Simulation summary

Task: estimate the r²SCAN+rVV10 result for Sc$_7$CoI$_{12}$ (space group R$\bar{3}$, no. 148).
Answer: elastic constant (C15) 1.4 GPa

Task: estimate the r²SCAN+U result for Pd$_2$MnF$_8$ (space group C2/c, no. 15).
Answer: elastic constant (C46) 0.2 GPa

Q: What does r²SCAN+rVV10 give for AlY$_4$Se$_2$ (space group Cmcm, no. 63)?
A: The elastic constant (C11) is 103 GPa, the elastic constant (C12) is 59.5 GPa, the elastic constant (C13) is 40.0 GPa, the elastic constant (C22) is 97.1 GPa, the elastic constant (C23) is 55.1 GPa and the elastic constant (C33) is 121 GPa.

Q: What does r²SCAN give for Sr3Pt2Ga4 (space group C2/m)?
A: The elastic constant (C44) is 23.3 GPa, the elastic constant (C55) is 24.2 GPa, the elastic constant (C66) is 27.8 GPa, the elastic constant (C15) is -4.0 GPa, the elastic constant (C25) is -11.5 GPa and the elastic constant (C35) is -5.3 GPa.

Q: What does r²SCAN+U give for NaFe2(HPO4)(PO4) (space group P-1)?
A: The elastic constant (C11) is 84.7 GPa, the elastic constant (C12) is 31.9 GPa, the elastic constant (C13) is 25.5 GPa, the elastic constant (C22) is 62.7 GPa, the elastic constant (C23) is 28.5 GPa and the elastic constant (C33) is 52.8 GPa.

Q: What does r²SCAN give for Bi$_6$MgO$_{16}$S$_2$ (space group C2, no. 5)?
A: The elastic constant (C44) is 27.5 GPa, the elastic constant (C55) is 32.8 GPa, the elastic constant (C66) is 22.7 GPa, the elastic constant (C15) is 4.3 GPa, the elastic constant (C25) is -1.8 GPa and the elastic constant (C35) is 1.3 GPa.

Q: What does r²SCAN give for NiScC$_2$ (space group P4/nmm, no. 129)?
A: The elastic constant (C11) is 323 GPa, the elastic constant (C12) is 149 GPa, the elastic constant (C13) is 102 GPa, the elastic constant (C33) is 423 GPa, the elastic constant (C44) is 70.5 GPa and the elastic constant (C66) is 152 GPa.

Task: estimate the r²SCAN+rVV10 result for C$_3$H$_5$N$_5$O (space group P2$_1$/c, no. 14).
Answer: elastic constant (C44) 7.4 GPa, elastic constant (C55) 17.5 GPa, elastic constant (C66) 11.0 GPa, elastic constant (C15) -12.5 GPa, elastic constant (C25) -10.5 GPa and elastic constant (C35) -4.4 GPa

Task: estimate the r²SCAN+U result for V$_4$ZnMgO$_{10}$ (space group Amm2, no. 38).
Answer: elastic constant (C44) 15.4 GPa, elastic constant (C55) 34.9 GPa and elastic constant (C66) 82.2 GPa

Task: estimate the r²SCAN+U result for NbFeNi$_2$O$_6$ (space group R3, no. 146).
Answer: elastic constant (C11) 313 GPa, elastic constant (C12) 147 GPa, elastic constant (C13) 134 GPa, elastic constant (C33) 281 GPa, elastic constant (C44) 69.9 GPa and elastic constant (C14) 7.2 GPa

Q: What does r²SCAN give for Ta$_2$BaF$_{12}$ (space group P1, no. 1)?
A: The elastic constant (C44) is 14.3 GPa, the elastic constant (C55) is 7.8 GPa, the elastic constant (C66) is 4.5 GPa, the elastic constant (C14) is -1.3 GPa, the elastic constant (C15) is 4.4 GPa and the elastic constant (C16) is 0.0 GPa.

Q: What does r²SCAN give for Zn$_8$PdCa$_3$ (space group R$\bar{3}$m, no. 166)?
A: The elastic constant (C11) is 102 GPa, the elastic constant (C12) is 48.6 GPa, the elastic constant (C13) is 45.0 GPa, the elastic constant (C33) is 141 GPa, the elastic constant (C44) is 38.4 GPa and the elastic constant (C14) is 4.5 GPa.

Q: What does r²SCAN give for LaNaP$_4$O$_{12}$ (space group P2$_1$/c, no. 14)?
A: The elastic constant (C44) is 22.5 GPa, the elastic constant (C55) is 27.1 GPa, the elastic constant (C66) is 37.5 GPa, the elastic constant (C15) is 1.8 GPa, the elastic constant (C25) is 0.3 GPa and the elastic constant (C35) is 2.8 GPa.

Task: estimate the r²SCAN+U result for FeBi$_2$YO$_6$ (space group R3, no. 146).
Answer: elastic constant (C15) -13.2 GPa

Q: What does r²SCAN give for Cu$_{13}$Ge$_2$ (space group P$\bar{1}$, no. 2)?
A: The elastic constant (C24) is -0.6 GPa, the elastic constant (C25) is -0.4 GPa, the elastic constant (C26) is -3.9 GPa, the elastic constant (C34) is -1.5 GPa, the elastic constant (C35) is -3.6 GPa and the elastic constant (C36) is 23.2 GPa.

Task: estimate the r²SCAN result for SnY$_6$S$_5$ (space group C2/m, no. 12).
Answer: elastic constant (C11) 153 GPa, elastic constant (C12) 45.0 GPa, elastic constant (C13) 63.5 GPa, elastic constant (C22) 153 GPa, elastic constant (C23) 62.8 GPa and elastic constant (C33) 135 GPa

Task: estimate the r²SCAN result for CuZr$_4$Si$_4$ (space group C2/m, no. 12).
Answer: elastic constant (C46) 1.6 GPa

Q: What does r²SCAN give for TiMnMg$_2$N$_4$ (space group P2/m, no. 10)?
A: The elastic constant (C44) is 147 GPa, the elastic constant (C55) is 151 GPa, the elastic constant (C66) is 186 GPa, the elastic constant (C15) is 3.5 GPa, the elastic constant (C25) is -9.5 GPa and the elastic constant (C35) is 0.3 GPa.

Q: What does r²SCAN give for ordered LaGa$_{0.5}$Al$_{0.5}$ (space group Amm2, no. 38)?
A: The elastic constant (C11) is 93.0 GPa, the elastic constant (C12) is 23.3 GPa, the elastic constant (C13) is 27.2 GPa, the elastic constant (C22) is 74.4 GPa, the elastic constant (C23) is 31.9 GPa and the elastic constant (C33) is 79.9 GPa.

Task: estimate the r²SCAN result for Ag$_3$YS$_3$ (space group R$\bar{3}$, no. 148).
Answer: elastic constant (C15) 1.8 GPa

Task: estimate the r²SCAN result for RhSc$_3$Si$_3$ (space group C2/m, no. 12).
Answer: elastic constant (C44) 91.1 GPa, elastic constant (C55) 66.4 GPa, elastic constant (C66) 85.1 GPa, elastic constant (C15) 0.1 GPa, elastic constant (C25) 0.9 GPa and elastic constant (C35) 6.1 GPa

Task: estimate the r²SCAN+rVV10 result for SnSc$_2$Se$_4$ (space group C2/m, no. 12).
Answer: elastic constant (C46) -2.1 GPa

Task: estimate the r²SCAN result for AgPd2Te2 (space group C2/m).
Answer: elastic constant (C11) 106 GPa, elastic constant (C12) 89.8 GPa, elastic constant (C13) 47.5 GPa, elastic constant (C22) 105 GPa, elastic constant (C23) 48.5 GPa and elastic constant (C33) 36.9 GPa

Task: estimate the r²SCAN result for RuPt (space group P4/nmm).
Answer: elastic constant (C11) 594 GPa, elastic constant (C12) 114 GPa, elastic constant (C13) 203 GPa, elastic constant (C33) 457 GPa, elastic constant (C44) 130 GPa and elastic constant (C66) 119 GPa